Crystal  Symmetry  System  Functional  Remark  Result
OH-terminated α-cristobalite SiO2(101) with 4.9 single Si-OH groups per nm²  -  band of the Mo-C stretch of CH3 bonded to Mo (one mode per cell) at the reacting site after the step O-MoCl4* + AlMe3 → O-MoMeCl3* + AlMe2Cl (earlier: MoCl5 binds at O-H and loses Cl as HCl), in-plane cell area of 1.6 nm²  r2SCAN+rVV10  the product may have lower forms  mean length of the bonds involved in the stretch 2.094 angstrom; longitudinal interatomic force constant (Cartesian IFC) of the bond 10.1 eV/Å²; relative weight of the specified vibration in the band 75 %
monoclinic HfO2  P21/c  W on Hf's site next to a vacancy of O, charge -1, spin 3/2, on the O site with 3 Hf at a mean 2.08 Å, about C1 symmetry, nucleus: W with 5 O at 2.02 to 2.68 Å, part of the defect and with the most spin  DFT-HSE06  -  net unpaired spin inside the atomic Voronoi polyhedron 2.189 electrons; l = 0 projected spin population in the atom's PAW sphere 0.147 electrons; p-orbital spin population in the atom's PAW sphere 0.004 electrons; d contribution to the site's PAW-sphere spin magnetisation 1.916 electrons; f-orbital spin population in the atom's PAW sphere 0.002 electrons